Q: What does GGA-PBEsol give for Se2TeZn3 [C222] (remark: without LO-TO splitting)?
A: The top optical phonon is 225 cm⁻¹.

Q: What does r²SCAN give for GdOF [P4/nmm] (remark: without LO-TO splitting)?
A: The top optical phonon is 530 cm⁻¹.

Task: estimate the r²SCAN result for CsIn2KPb2 [P4mm] (shear strain of +3.38% between the [100] and [001] directions) (remark: without LO-TO splitting).
Answer: top optical phonon 127 cm⁻¹

Task: estimate the r²SCAN result for Al2CNOY [R-3m] (remark: without LO-TO splitting).
Answer: top optical phonon 785 cm⁻¹

Task: estimate the r²SCAN+D3(BJ)-ATM result for aluminum monophosphide [P4_2/mnm] ((100) in-plane biaxial strain of -3%) (remark: without LO-TO splitting).
Answer: top optical phonon 486 cm⁻¹

Task: estimate the HSE result for palladium diantimonide [Pnnm] (ε_[010] = +2.4%, uniaxial) (remark: without LO-TO splitting).
Answer: top optical phonon 199 cm⁻¹

Q: What does r²SCAN give for Co2IrZn [P4/mmm] (remark: without LO-TO splitting)?
A: The top optical phonon is 253 cm⁻¹.

Task: estimate the GGA-PBEsol result for AlCo5Ta2 [C222] (remark: without LO-TO splitting).
Answer: top optical phonon 388 cm⁻¹

Task: estimate the GGA-PBEsol result for ordered Mo0.25W0.75 [Immm] ((010) in-plane biaxial strain of -2%) (remark: without LO-TO splitting).
Answer: top optical phonon 268 cm⁻¹

Task: estimate the MACE-MPA-0 (machine-learned potential) result for Ge4IrPt [P4/mmm] (remark: without LO-TO splitting).
Answer: top optical phonon 201 cm⁻¹

Task: estimate the GGA-PBEsol result for IrMoPtW [Pmmm] (remark: without LO-TO splitting).
Answer: top optical phonon 190 cm⁻¹

Task: estimate the MACE-MPA-0 (machine-learned potential) result for RhGeO4 [Cmmm] (+2% uniaxial strain along [010]) (remark: without LO-TO splitting).
Answer: top optical phonon 650 cm⁻¹

Q: What does GFN1-xTB (tight binding) give for CGeSi2 [P-4m2] (-1.5% [100] uniaxial strain, lateral dimensions fixed) (remark: without LO-TO splitting)?
A: The top optical phonon is 553 cm⁻¹.

Task: estimate the GGA-PBEsol result for ScAgTe2 [P-3m1] (remark: without LO-TO splitting).
Answer: top optical phonon 225 cm⁻¹

Task: estimate the GGA-PBEsol result for Mn2PtW [P4/mmm] (+1.6% [110] uniaxial strain, lateral dimensions fixed) (remark: without LO-TO splitting).
Answer: top optical phonon 258 cm⁻¹

Q: What does r²SCAN give for AlCdNO [Pmc2_1] (lattice fixed to that of ZnAlNO) (remark: without LO-TO splitting)?
A: The top optical phonon is 931 cm⁻¹.